First-principles data

Compound & Symmetry & Case & Method & Remark & Result \\
\hline
theta-Al$_2$O$_3$ & - & silicon-for-aluminum substitution (Si$_{Al}$), charge 0, spin 1/2, on the Al site with 4 O at a mean 1.77 Å, about C1 symmetry, nucleus: O with 1 Si at 1.75 Å and 3 Al at 1.99 to 2.07 Å, 1.75 Å from the atom with the most spin & r²SCAN on HSE06 geometries & this charge is never the stable one; in a test radical the isotropic part was over 25% off the all-electron value & isotropic ¹⁷O hyperfine coupling a -117 MHz; axial ¹⁷O hyperfine coupling b (A∥ = a + 2b) -9.64 MHz \\
ferroelectric orthorhombic HfO$_2$ & - & tantalum–lanthanum complex (Ta$_{Hf}$–La$_{Hf}$), charge +1, spin 1/2, about C1 symmetry, nucleus: O with 1 O at 2.07 Å and 4 Hf at 2.19 to 2.32 Å, 2.07 Å from the atom with the most spin & DD-PBE0 on HSE06 geometries & a lower, rearranged state exists; the electron may be partly the host's own & isotropic ¹⁷O hyperfine coupling a -67.4 MHz; axial ¹⁷O hyperfine coupling b (A∥ = a + 2b) -66.0 MHz; quadrupole coupling eQVzz/h of ¹⁷O -6.39 MHz; net spin on the atom (in its Voronoi cell) 0.402 electrons \\
monoclinic ZrO$_2$ & No. 14 & vanadium-for-zirconium substitution, charge 0, spin 1/2, about C1 symmetry, nucleus: O with 1 V at 1.87 Å and 2 Zr at 2.09 to 2.18 Å, 1.87 Å from the atom with the most spin & PBEsol on HSE06 geometries & - & isotropic ¹⁷O hyperfine coupling a 4.62 MHz; axial ¹⁷O hyperfine coupling b (A∥ = a + 2b) -6.23 MHz; quadrupole coupling eQVzz/h of ¹⁷O -1.96 MHz; net spin on the atom (in its Voronoi cell) 0.021 electrons \\
monoclinic Ga$_2$O$_3$ & - & calcium-for-gallium substitution (Ca$_{Ga}$), charge 0, spin 1/2, on the Ga site with 6 O at a mean 2.00 Å, about C1 symmetry, nucleus: O with 3 Ga at 1.86 to 1.95 Å, 2.77 Å from the atom with the most spin & DD-PBE0 on HSE06 geometries & - & isotropic ¹⁷O hyperfine coupling a -7.66 MHz; axial ¹⁷O hyperfine coupling b (A∥ = a + 2b) -6.70 MHz; quadrupole coupling eQVzz/h of ¹⁷O 6.72 MHz; net spin on the atom (in its Voronoi cell) 0.035 electrons \\